According to r²SCAN+rVV10, YZrAsS<sub>5</sub> in P2<sub>1</sub>/c, no. 14 (no spin) has an average volume per atom of 20.8 Å³/atom.
According to DFT-r2SCAN, TiWN<sub>3</sub> in Cm, no. 8 has an average volume per atom of 9.8 Å³/atom.
According to DFT-r2SCAN, Mg<sub>2</sub>Zn<sub>2</sub>SiN<sub>4</sub> in Pbca, no. 61 has an average volume per atom of 11.5 Å³/atom.
At the r²SCAN+rVV10 level, NaCdBi in P4/nmm, no. 129 shows an average volume per atom of 28.3 Å³/atom.